Formula & Symmetry & Functional & Cell volume per atom [Å3/atom] \\
\hline
cubic La5Rh3In2 & I2_13 & r2SCAN meta-GGA & 26.6 \\